DFT results

formula & symmetry & case & functional & remark & result \\
\hline
LuSi & Cmcm & stoichiometric crystal & r²SCAN + transition-state theory with r²SCAN vibrations & this method missed its lab check on diffusion in compounds; a lower path may exist & Arrhenius activation energy at 300 °C of the net-transport (not tracer) diffusivity of Si (along a) 4.88 eV; log10 of the net-transport (not tracer) diffusivity of Si in cm²/s at 100 °C (along a) -65.6; log10 of the net-transport (not tracer) diffusivity of Si in cm²/s at 300 °C (along a) -42.6; log10 of the net-transport (not tracer) diffusivity of Si in cm²/s at 400 °C (along a) -36.2; prefactor of the net-transport (not tracer) diffusivity of Si (along a) 2 cm²/s; activation volume of the net-transport (not tracer) diffusivity of Si (along a) 0.32 atomic volumes \\
Hf2Si & I4/mcm & 0.2 at.% excess Hf & PBEsol + transition-state theory with r²SCAN vibrations & the same calculation in r2SCAN missed its lab check on diffusion in compounds; a lower path may exist & Arrhenius activation energy at 300 °C of the net-transport (not tracer) diffusivity of Si (in the basal plane) 5.69 eV; log10 of the net-transport (not tracer) diffusivity of Si in cm²/s at 100 °C (in the basal plane) -78.5; log10 of the net-transport (not tracer) diffusivity of Si in cm²/s at 300 °C (in the basal plane) -51.6; log10 of the net-transport (not tracer) diffusivity of Si in cm²/s at 400 °C (in the basal plane) -44.2 \\
Mo5Si3 & I4/mcm, no. 140 & off-stoichiometric, +0.2 at.% Mo & RPBE + transition-state theory with r²SCAN vibrations & the same calculation in r2SCAN missed its lab check on diffusion in compounds; a lower path may exist & Arrhenius activation energy at 300 °C of the net-transport (not tracer) diffusivity of Si (in the basal plane) 4.58 eV; log10 of the net-transport (not tracer) diffusivity of Si in cm²/s at 100 °C (in the basal plane) -63.8; log10 of the net-transport (not tracer) diffusivity of Si in cm²/s at 300 °C (in the basal plane) -42.5; log10 of the net-transport (not tracer) diffusivity of Si in cm²/s at 400 °C (in the basal plane) -36.4 \\
TiSi2 & Cmcm, no. 63 & off-stoichiometric, +0.2 at.% Si & r²SCAN + transition-state theory with r²SCAN vibrations & this method missed its lab check on diffusion in compounds; leaves out a mechanism that could be faster; a lower path may exist & Arrhenius activation energy at 300 °C of the net-transport (not tracer) diffusivity of Si (along c) 1.63 eV; log10 of the net-transport (not tracer) diffusivity of Si in cm²/s at 100 °C (along c) -23.3; log10 of the net-transport (not tracer) diffusivity of Si in cm²/s at 300 °C (along c) -15.6; log10 of the net-transport (not tracer) diffusivity of Si in cm²/s at 400 °C (along c) -13.5; prefactor of the net-transport (not tracer) diffusivity of Si (along c) 0.05 cm²/s; activation volume of the net-transport (not tracer) diffusivity of Si (along c) 1.18 atomic volumes \\
ScSi & Cmcm & stoichiometric crystal & r²SCAN + transition-state theory with r²SCAN vibrations & this method missed its lab check on diffusion in compounds; a lower path may exist & Arrhenius activation energy at 300 °C of the net-transport (not tracer) diffusivity of Si (along a) 4.82 eV; log10 of the net-transport (not tracer) diffusivity of Si in cm²/s at 100 °C (along a) -64.4; log10 of the net-transport (not tracer) diffusivity of Si in cm²/s at 300 °C (along a) -41.7; log10 of the net-transport (not tracer) diffusivity of Si in cm²/s at 400 °C (along a) -35.4; prefactor of the net-transport (not tracer) diffusivity of Si (along a) 6 cm²/s; activation volume of the net-transport (not tracer) diffusivity of Si (along a) 0.33 atomic volumes \\
PdSi & Pnma, no. 62 & stoichiometric composition & r²SCAN + transition-state theory with r²SCAN vibrations & this method missed its lab check on diffusion in compounds; a lower path may exist & Arrhenius activation energy at 300 °C of the net-transport (not tracer) diffusivity of Si (along a) 1.90 eV; log10 of the net-transport (not tracer) diffusivity of Si in cm²/s at 100 °C (along a) -27.2; log10 of the net-transport (not tracer) diffusivity of Si in cm²/s at 300 °C (along a) -18.2; log10 of the net-transport (not tracer) diffusivity of Si in cm²/s at 400 °C (along a) -15.7; prefactor of the net-transport (not tracer) diffusivity of Si (along a) 0.03 cm²/s; activation volume of the net-transport (not tracer) diffusivity of Si (along a) 0.89 atomic volumes \\
LaSi2 & I4_1/amd, no. 141 & stoichiometric composition & RPBE + transition-state theory with r²SCAN vibrations & the same calculation in r2SCAN missed its lab check on diffusion in compounds; leaves out a mechanism that could be faster; a lower path may exist & Arrhenius activation energy at 300 °C of the net-transport (not tracer) diffusivity of Si (in the basal plane) 1.14 eV; log10 of the net-transport (not tracer) diffusivity of Si in cm²/s at 100 °C (in the basal plane) -17.4; log10 of the net-transport (not tracer) diffusivity of Si in cm²/s at 300 °C (in the basal plane) -12.0; log10 of the net-transport (not tracer) diffusivity of Si in cm²/s at 400 °C (in the basal plane) -10.6 \\
W5Si3 & I4/mcm & 0.2 at.% excess W & r²SCAN + transition-state theory with r²SCAN vibrations & this method missed its lab check on diffusion in compounds; leaves out a mechanism that could be faster; a lower path may exist & Arrhenius activation energy at 300 °C of the net-transport (not tracer) diffusivity of Si (along c) 1.68 eV; log10 of the net-transport (not tracer) diffusivity of Si in cm²/s at 100 °C (along c) -26.7; log10 of the net-transport (not tracer) diffusivity of Si in cm²/s at 300 °C (along c) -18.8; log10 of the net-transport (not tracer) diffusivity of Si in cm²/s at 400 °C (along c) -16.6; prefactor of the net-transport (not tracer) diffusivity of Si (along c) 9e-05 cm²/s; activation volume of the net-transport (not tracer) diffusivity of Si (along c) 0.58 atomic volumes \\
Zr2Si & I4/mcm, no. 140 & off-stoichiometric, +0.2 at.% Si & PBEsol + transition-state theory with r²SCAN vibrations & the same calculation in r2SCAN missed its lab check on diffusion in compounds; a lower path may exist & Arrhenius activation energy at 300 °C of the net-transport (not tracer) diffusivity of Si (along c) 2.71 eV; log10 of the net-transport (not tracer) diffusivity of Si in cm²/s at 100 °C (along c) -39.1; log10 of the net-transport (not tracer) diffusivity of Si in cm²/s at 300 °C (along c) -26.4; log10 of the net-transport (not tracer) diffusivity of Si in cm²/s at 400 °C (along c) -22.8 \\
Ta2Si & I4/mcm, no. 140 & off-stoichiometric, +0.2 at.% Si & PBEsol + transition-state theory with r²SCAN vibrations & the same calculation in r2SCAN missed its lab check on diffusion in compounds; a lower path may exist & Arrhenius activation energy at 300 °C of the net-transport (not tracer) diffusivity of Si (along c) 4.46 eV; log10 of the net-transport (not tracer) diffusivity of Si in cm²/s at 100 °C (along c) -62.8; log10 of the net-transport (not tracer) diffusivity of Si in cm²/s at 300 °C (along c) -41.8; log10 of the net-transport (not tracer) diffusivity of Si in cm²/s at 400 °C (along c) -35.9 \\
CaSi2 & R-3m, no. 166 & off-stoichiometric, +0.2 at.% Si & RPBE + transition-state theory with r²SCAN vibrations & the same calculation in r2SCAN missed its lab check on diffusion in compounds; a lower path may exist & Arrhenius activation energy at 300 °C of the net-transport (not tracer) diffusivity of Si (along c) 4.07 eV; log10 of the net-transport (not tracer) diffusivity of Si in cm²/s at 100 °C (along c) -53.9; log10 of the net-transport (not tracer) diffusivity of Si in cm²/s at 300 °C (along c) -34.7; log10 of the net-transport (not tracer) diffusivity of Si in cm²/s at 400 °C (along c) -29.4 \\
YSi & Cmcm, no. 63 & off-stoichiometric, +0.2 at.% Y & RPBE + transition-state theory with r²SCAN vibrations & the same calculation in r2SCAN missed its lab check on diffusion in compounds; a lower path may exist & Arrhenius activation energy at 300 °C of the net-transport (not tracer) diffusivity of Si (along c) 1.10 eV; log10 of the net-transport (not tracer) diffusivity of Si in cm²/s at 100 °C (along c) -17.6; log10 of the net-transport (not tracer) diffusivity of Si in cm²/s at 300 °C (along c) -12.4; log10 of the net-transport (not tracer) diffusivity of Si in cm²/s at 400 °C (along c) -11.0 \\
Pd2Si & P-62m & stoichiometric crystal & r²SCAN + transition-state theory with r²SCAN vibrations & this method missed its lab check on diffusion in compounds; the crystal distorts easily, so it may depend on the cell; a lower path may exist & Arrhenius activation energy at 300 °C of the net-transport (not tracer) diffusivity of Si (along c) 0.55 eV; activation volume of the net-transport (not tracer) diffusivity of Si (along c) -0.02 atomic volumes \\
Ni2Si & Pnma, no. 62 & stoichiometric composition & r²SCAN + transition-state theory with r²SCAN vibrations & this method missed its lab check on diffusion in compounds; a lower path may exist & Arrhenius activation energy at 300 °C of the net-transport (not tracer) diffusivity of Si (along c) 2.83 eV; log10 of the net-transport (not tracer) diffusivity of Si in cm²/s at 100 °C (along c) -40.4; log10 of the net-transport (not tracer) diffusivity of Si in cm²/s at 300 °C (along c) -27.0; log10 of the net-transport (not tracer) diffusivity of Si in cm²/s at 400 °C (along c) -23.3; prefactor of the net-transport (not tracer) diffusivity of Si (along c) 0.006 cm²/s; activation volume of the net-transport (not tracer) diffusivity of Si (along c) 1.31 atomic volumes \\
Rh2Si & Pnma, no. 62 & stoichiometric composition & r²SCAN + transition-state theory with r²SCAN vibrations & this method missed its lab check on diffusion in compounds; a lower path may exist & Arrhenius activation energy at 300 °C of the net-transport (not tracer) diffusivity of Si (along c) 4.05 eV; log10 of the net-transport (not tracer) diffusivity of Si in cm²/s at 100 °C (along c) -55.0; log10 of the net-transport (not tracer) diffusivity of Si in cm²/s at 300 °C (along c) -35.9; log10 of the net-transport (not tracer) diffusivity of Si in cm²/s at 400 °C (along c) -30.6; prefactor of the net-transport (not tracer) diffusivity of Si (along c) 0.5 cm²/s; activation volume of the net-transport (not tracer) diffusivity of Si (along c) 1.29 atomic volumes \\
ZrSi2 & Cmcm, no. 63 & off-stoichiometric, +0.2 at.% Zr & r²SCAN + transition-state theory with r²SCAN vibrations & this method missed its lab check on diffusion in compounds; a lower path may exist & Arrhenius activation energy at 300 °C of the net-transport (not tracer) diffusivity of Si (along b) 1.61 eV; log10 of the net-transport (not tracer) diffusivity of Si in cm²/s at 100 °C (along b) -24.7; log10 of the net-transport (not tracer) diffusivity of Si in cm²/s at 300 °C (along b) -17.1; log10 of the net-transport (not tracer) diffusivity of Si in cm²/s at 400 °C (along b) -15.0; prefactor of the net-transport (not tracer) diffusivity of Si (along b) 0.001 cm²/s; activation volume of the net-transport (not tracer) diffusivity of Si (along b) 0.28 atomic volumes \\
Ru2Si & Pnma & stoichiometric crystal & RPBE + transition-state theory with r²SCAN vibrations & the same calculation in r2SCAN missed its lab check on diffusion in compounds; a lower path may exist & Arrhenius activation energy at 300 °C of the net-transport (not tracer) diffusivity of Si (along c) 3.54 eV; log10 of the net-transport (not tracer) diffusivity of Si in cm²/s at 100 °C (along c) -47.9; log10 of the net-transport (not tracer) diffusivity of Si in cm²/s at 300 °C (along c) -31.2; log10 of the net-transport (not tracer) diffusivity of Si in cm²/s at 400 °C (along c) -26.6 \\
TiSi & Pnma & 0.2 at.% excess Ti & PBEsol + transition-state theory with r²SCAN vibrations & the same calculation in r2SCAN missed its lab check on diffusion in compounds; leaves out a mechanism that could be faster; a lower path may exist & Arrhenius activation energy at 300 °C of the net-transport (not tracer) diffusivity of Si (along c) 2.93 eV; log10 of the net-transport (not tracer) diffusivity of Si in cm²/s at 100 °C (along c) -43.5; log10 of the net-transport (not tracer) diffusivity of Si in cm²/s at 300 °C (along c) -29.6; log10 of the net-transport (not tracer) diffusivity of Si in cm²/s at 400 °C (along c) -25.8 \\
HfSi2 & Cmcm, no. 63 & off-stoichiometric, +0.2 at.% Hf & PBEsol + transition-state theory with r²SCAN vibrations & the same calculation in r2SCAN missed its lab check on diffusion in compounds; a lower path may exist & Arrhenius activation energy at 300 °C of the net-transport (not tracer) diffusivity of Si (along b) 1.76 eV; log10 of the net-transport (not tracer) diffusivity of Si in cm²/s at 100 °C (along b) -26.6; log10 of the net-transport (not tracer) diffusivity of Si in cm²/s at 300 °C (along b) -18.4; log10 of the net-transport (not tracer) diffusivity of Si in cm²/s at 400 °C (along b) -16.1 \\
Pt2Si & I4/mmm & stoichiometric crystal & r²SCAN + transition-state theory with r²SCAN vibrations & this method missed its lab check on diffusion in compounds; a lower path may exist & Arrhenius activation energy at 300 °C of the net-transport (not tracer) diffusivity of Si (in the basal plane) 3.33 eV; log10 of the net-transport (not tracer) diffusivity of Si in cm²/s at 100 °C (in the basal plane) -47.1; log10 of the net-transport (not tracer) diffusivity of Si in cm²/s at 300 °C (in the basal plane) -31.4; log10 of the net-transport (not tracer) diffusivity of Si in cm²/s at 400 °C (in the basal plane) -27.0; prefactor of the net-transport (not tracer) diffusivity of Si (in the basal plane) 0.008 cm²/s; activation volume of the net-transport (not tracer) diffusivity of Si (in the basal plane) 0.97 atomic volumes \\
RhSi & P2_13, no. 198 & stoichiometric composition & r²SCAN + transition-state theory with r²SCAN vibrations & this method missed its lab check on diffusion in compounds; a lower path may exist & Arrhenius activation energy at 300 °C of the net-transport (not tracer) diffusivity of Si 1.83 eV; log10 of the net-transport (not tracer) diffusivity of Si in cm²/s at 100 °C -25.6; log10 of the net-transport (not tracer) diffusivity of Si in cm²/s at 300 °C -16.9; log10 of the net-transport (not tracer) diffusivity of Si in cm²/s at 400 °C -14.6; prefactor of the net-transport (not tracer) diffusivity of Si 0.1 cm²/s; activation volume of the net-transport (not tracer) diffusivity of Si 1.08 atomic volumes \\
HfSi & Pnma, no. 62 & off-stoichiometric, +0.2 at.% Hf & r²SCAN + transition-state theory with r²SCAN vibrations & this method missed its lab check on diffusion in compounds; a lower path may exist & Arrhenius activation energy at 300 °C of the net-transport (not tracer) diffusivity of Si (along a) 3.56 eV; log10 of the net-transport (not tracer) diffusivity of Si in cm²/s at 100 °C (along a) -50.8; log10 of the net-transport (not tracer) diffusivity of Si in cm²/s at 300 °C (along a) -34.0; log10 of the net-transport (not tracer) diffusivity of Si in cm²/s at 400 °C (along a) -29.3; prefactor of the net-transport (not tracer) diffusivity of Si (along a) 0.002 cm²/s; activation volume of the net-transport (not tracer) diffusivity of Si (along a) 0.68 atomic volumes \\
CaSi & Cmcm, no. 63 & off-stoichiometric, +0.2 at.% Ca & r²SCAN + transition-state theory with r²SCAN vibrations & this method missed its lab check on diffusion in compounds; uses lower magnetic states in which it wasn't relaxed; a lower path may exist & Arrhenius activation energy at 300 °C of the net-transport (not tracer) diffusivity of Si (along c) 0.74 eV; log10 of the net-transport (not tracer) diffusivity of Si in cm²/s at 100 °C (along c) -14.6; log10 of the net-transport (not tracer) diffusivity of Si in cm²/s at 300 °C (along c) -10.9; log10 of the net-transport (not tracer) diffusivity of Si in cm²/s at 400 °C (along c) -9.9; prefactor of the net-transport (not tracer) diffusivity of Si (along c) 5e-05 cm²/s; activation volume of the net-transport (not tracer) diffusivity of Si (along c) 0.02 atomic volumes \\
IrSi & Pnma & stoichiometric crystal & r²SCAN + transition-state theory with r²SCAN vibrations & this method missed its lab check on diffusion in compounds; the perfect crystal would probably distort at 0 K; a lower path may exist; the crystal distorts easily, so it may depend on the cell; may not be converged with the cell's size & Arrhenius activation energy at 300 °C of the net-transport (not tracer) diffusivity of Si (along c) 3.43 eV; log10 of the net-transport (not tracer) diffusivity of Si in cm²/s at 100 °C (along c) -50.4; log10 of the net-transport (not tracer) diffusivity of Si in cm²/s at 300 °C (along c) -34.2; log10 of the net-transport (not tracer) diffusivity of Si in cm²/s at 400 °C (along c) -29.7; prefactor of the net-transport (not tracer) diffusivity of Si (along c) 0.0001 cm²/s; activation volume of the net-transport (not tracer) diffusivity of Si (along c) 1.00 atomic volumes \\